Computed values

Crystal  Space group  Theory  Formation energy [eV atom⁻¹]  measured
Na2Sn3I8  C2/m  r2SCAN+rVV10  -0.79  -
6H-SiC  -  r2SCAN meta-GGA  -0.30  formation enthalpy = -65.2 kJ/mol (6H, 298 K)
K4GeSe4  P21  r2SCAN+rVV10  -1.15  -
MnIn31O32  I4mm  r2SCAN meta-GGA  -1.54  -
Mg7MnSc16O32  P-43m  r2SCAN0  -3.61  -
Li2CdSiO4  Pmn21  HSE06 hybrid DFT  -2.27  -
La2Pd4GaGe3  P-4m2  r2SCAN meta-GGA  -0.90  -
chalcopyrite MgSiSb2  -  r2SCAN+rVV10  -0.10  -
Hf2ZrP  Cmcm  r2SCAN meta-GGA  -0.89  -
SrNd2Al2O7  I4/mmm  HSE06 hybrid DFT  -3.31  -
Ag2CdIn2S5  I-42d  r2SCAN meta-GGA  -0.62  -
Pt5CdAs  P4/mmm  r2SCAN meta-GGA  -0.30  -
SnP2S6  R3  HSE06+D3  -0.36  -
BaAlBO4  R3  r2SCAN meta-GGA  -3.09  -
Y3Zr2N4  C2/m  r2SCAN meta-GGA  -1.73  -
Mn3TeO6  R-3  r2SCANh  -1.77  -